YMg7Zr2 (P-6m2) by r2SCAN meta-GGA (remark: the magnetic order is undecided) → magnetization M 0.1 Bohr magnetons per atom
Al4Si4C7 (R-3m) by HSE06 hybrid DFT → magnetization M 0.0 Bohr magnetons per atom
rhombohedral V(OH)F (No. 160) by r2SCAN+rVV10 → magnetization M 0.0 Bohr magnetons per atom
rhombohedral W$_2$Mo$_2$P$_3$Te$_2$ (No. 160) by r2SCAN+D4 → magnetization M 0.0 Bohr magnetons per atom
Cs2Zn3Se4 (Ibam) by r2SCAN meta-GGA → magnetization M 0.0 Bohr magnetons per atom
orthorhombic CrFe$_2$B$_{12}$ (No. 58) by r2SCAN meta-GGA → magnetization M 0.0 Bohr magnetons per atom
Cd2ZnBe7Te10 (Pmm2) by r2SCAN+rVV10 → magnetization M 0.0 Bohr magnetons per atom
Co4Ge3Sb6Te3 (R-3) by r2SCAN meta-GGA → magnetization M 0.0 Bohr magnetons per atom
AgScS2 (I41/amd) by r2SCAN meta-GGA → magnetization M 0.0 Bohr magnetons per atom
Sc12Ti5N18 (P-1) by r2SCAN meta-GGA → magnetization M 0.0 Bohr magnetons per atom
ThCr2Si2-type ScCo$_2$Si$_2$ by DFT (PBEsol) → magnetization M 0.0 Bohr magnetons per atom
Ca2Pb (Pnma) by r2SCAN meta-GGA → magnetization M 0.0 Bohr magnetons per atom
MgNiAl2 (Cmcm) by r2SCAN meta-GGA → magnetization M 0.0 Bohr magnetons per atom
orthorhombic Nb$_3$VO$_6$ (No. 20) by r2SCAN+U (remark: the magnetic order is undecided) → magnetization M 0.2 Bohr magnetons per atom
orthorhombic MgSi$_2$O$_5$ (No. 37) by r2SCAN meta-GGA → magnetization M 0.0 Bohr magnetons per atom
monoclinic Cu$_2$NiGeO$_4$ (No. 12) by HSE06 hybrid DFT → magnetization M 0.0 Bohr magnetons per atom
rhombohedral MnBe$_6$C$_2$N$_2$ (No. 166) by r2SCAN meta-GGA → magnetization M 0.0 Bohr magnetons per atom
orthorhombic Cr$_2$AlB$_2$ (No. 65) by r2SCAN meta-GGA → magnetization M 0.0 Bohr magnetons per atom
cubic Fe$_2$Ni$_3$Pt$_3$ (No. 229) by r2SCAN meta-GGA → magnetization M 1.3 Bohr magnetons per atom
tetragonal Cd$_3$MnO$_4$ (No. 139) by r2SCAN+U → magnetization M 0.0 Bohr magnetons per atom
tetragonal Be$_3$SiAs$_2$Te$_2$ (No. 122) by r2SCAN+rVV10 → magnetization M 0.0 Bohr magnetons per atom
Li5AuB6C6 (R-3m) by r2SCAN meta-GGA → magnetization M 0.0 Bohr magnetons per atom
CsRbMgGeTe4 (I-4) by r2SCAN+rVV10 → magnetization M 0.0 Bohr magnetons per atom
rhombohedral Mg$_2$HfB$_6$ (No. 166) by r2SCAN meta-GGA → magnetization M 0.0 Bohr magnetons per atom